Calculated properties

According to ωB97M-V/SMD//B3LYP-D4 with no outer waters, Co(C3H4N2)(H2O)5²⁺ (aq) (octahedral, quartet, ligand bound by 1 ring N, protonated at ring N; ligand, in any protonation state: pyrazole) has a HOMO energy level (E_HOMO) of -9.788 eV, a LUMO energy (may be a diffuse state) of 0.371 eV, a continuum solvation energy of -862.3 kJ mol⁻¹ and a dipole moment about the center of mass of 12.61 D.
At the DFT-r2SCAN level, an interstitial C atom in β-silicon nitride (spin state with total moment 1 μB for defect charge -1 and 0 μB for defect charge -2, metastable form of the defect at charge -2) shows a ΔQ (-1/-2) of 4.25 amu^½ Å and a maximum displacement of any atom between the q = -1 and q = -2 geometries of 0.65 angstrom.
According to rev-vdW-DF2, the reaction CF3C(O)CC(CF3)O* → CF2C(O)CC(CF3)O* + F* on Rh(211) (remark: not checked against measurements) has a Δ_rE for separately adsorbed species of -0.87 eV.
At the ωB97M-V//ωB97X-D3(BJ) level, gas-phase BCl2⁺ production via e⁻ + BCl2(NSi2H6) → BCl2⁺ + NSi2H6 + 2e⁻ (remark: not checked against measurements) shows a thermodynamic threshold energy at 0 K of 13.11 eV.
According to HSE06 ΔSCF on r²SCAN geometries, a pair made of S on the O site and interstitial O in quartz (silicon dioxide) (P3221) (charge -2, atom: O with 2 Si at 1.59 to 1.74 Å, part of the defect) (remark: such values missed their lab check) has a binding-energy shift of the O 1s photoemission peak from its position in the defect-free material of -3.31 eV.
At the DD-PBE0 + transition-state theory with r²SCAN prefactors level, missing oxygen atom in amorphous In-Ga-Zn oxide with In, Ga and Zn in the atomic ratio 1:1:4 (156-atom supercell, sample 3) (remark: a learned potential made the glass; not checked against measurements; the highest saddle's energy is only estimated) shows a log10 of the defect diffusion coefficient in cm²/s at 100 °C, with the Fermi level at the CBM and trapping at charge 0 of -31.0, a log10 of the defect diffusion coefficient in cm²/s at 200 °C, with the Fermi level at the CBM and trapping at charge 0 of -24.6, a log10 of the defect diffusion coefficient in cm²/s at 300 °C, with the Fermi level at the CBM and trapping at charge 0 of -20.3 and a log10 of the defect diffusion coefficient in cm²/s at 400 °C, with the Fermi level at the CBM and trapping at charge 0 of -17.3.
According to PBE0-D3(BJ)//ωB97X-D3(BJ), the gas-phase dissociative ionization e⁻ + PO(OMe) → PO⁺ + OCH3 + 2 e⁻ (remark: not checked against measurements) has a thermodynamic threshold energy at 0 K of 12.75 eV.
At the LDA on r²SCAN+rVV10 geometries level, a Pca2_1 HfO2 (101) slab in vacuum (6 cation layers) (polar direction c, 36 Å² surface cell with 1 F⁻ attached to the positive face and 1 O exchanged for F on the negative face) (remark: not checked against measurements) shows a specific surface energy (mean of both faces, relative to the crystal and free HF and H2O at 0 K) of 1.25 J/m², an excess energy over the bulk monoclinic (P21/c) polymorph and free HF and H2O molecules at 0 K of 523.2 meV per cation, an E_rel of the parent crystal (reference: bulk monoclinic P21/c) of 48.6 meV per cation, a reaction energy ΔE_r of the bare film with HF, releasing H2O, per pair of charges placed on the faces (negative if exothermic) of -4.272 eV and an E_vac(P+ face) − E_vac(P− face) of -0.40 eV.
At the r²SCAN on HSE06 geometries level, Al on Si's site next to interstitial H in 4H-SiC (P63mc) (4H polytype, charge -1, spin 1/2, on the quasi-cubic site of Si, about Cs symmetry, nucleus: Si with 4 C at 1.89 to 1.91 Å and 1 H at 2.02 Å, 2.02 Å from the atom with the most spin) (remark: this charge is never the stable one) shows an atomic spin population (Voronoi partitioning) of 0.013 electrons.
At the DFT-HSE06 level, P on O's site in α-Al2O3 (R-3c) (charge 0, spin 1/2, about C2 symmetry, nucleus: Al with 5 O at 1.79 to 2.14 Å and 1 P at 2.24 Å, 2.24 Å from the atom with the most spin, mean of 2 alike) (remark: the isotropic part lacks core polarization) shows an a_iso(²⁷Al) of 58.4 MHz and a ²⁷Al dipolar hyperfine coupling b (A_∥ = a_iso + 2b) of 6.41 MHz.
According to ωB97M-V//ωB97X-D3(BJ), gaseous SnH3(OiPr) (name: trihydrido(isopropoxo)tin) has an O 2p contribution to the orbital from which the electron is removed in vertical ionisation of 69 %, a H 1s contribution to the orbital from which the electron is removed in vertical ionisation of 15 %, a C 2p contribution to the orbital from which the electron is removed in vertical ionisation of 12 % and an rms radius of the orbital vacated by ionization without geometry relaxation of 1.6 angstrom.
According to r²SCAN+rVV10, 6-atom Ir cluster on CH3-covered Si(111) with full coverage of one CH3 on each top-layer Si atom (lowest-energy 3D or upright configuration) has a shortest Ir-Ir distance in the cluster of 2.30 angstrom, a distance to the nearest surface H atom of 1.94 angstrom, a net Bader charge of the cluster of -0.09 e, a Hirshfeld-partitioned net spin moment on the supported cluster of 5.8 μ_B and an adhesion energy from a single-point free-cluster reference at the supported geometry (positive if bound) of 1.34 eV.
According to DFT-r2SCAN, B on In's site at the P core of the Lomer edge dislocation in indium(III) phosphide (F-43m) (Burgers vector 1/2⟨110⟩, line along ⟨110⟩, glide plane (001), core structure: 5/7 ring, one defect per 16.7 Å of line) (remark: this method missed its lab check in Si; the crystal between the cell's cores is strongly sheared) has a defect–dislocation interaction energy at defect charge q = 0, with attraction counted as positive of 1.47 eV.
At the LAK on r²SCAN geometries level, a Zn atom (bonded to 5 O at 1.90 to 2.40 Å) in amorphous In-Ga-Zn-O (In:Ga:Zn = 3:1:1) (undefected host, quenched structure no. 4) (remark: such values missed their lab check; a learned potential made the glass) shows a nuclear quadrupole coupling constant C_Q of ⁶⁷Zn of 19.6 MHz.
At the ωB97X-D3(BJ) level, an intermediate complex in the ligand exchange HfF4 + Al(CH3)2Cl → HfClF3 + Al(CH3)2F in the gas phase (spin singlet, original and newly formed bonds coexisting) shows a ΔS with respect to the free reactants at 298 K and 1 bar of -174.9 J/(mol K), a r_Hf–C (extra reactant–reactant bond) of 2.71 angstrom, a Mayer bond order (MBO) of the additional Hf–C bond linking the reactants of 0.26 and a Hirshfeld group charge Q of the atoms originating from the first reactant of -0.19 e.
At the r²SCAN on HSE06 geometries level, a pair made of Cu on the Zn site and F on the O site in zinc(II) oxide (q = +1, S = 1/2, approximate Cs symmetry) shows an integrated spin density summed over all Cu sites of 0.65 electrons, an integrated spin density summed over all F sites of 0.00 electrons, an integrated spin density summed over all O sites of 0.33 electrons and an integrated spin density summed over all Zn sites of 0.03 electrons.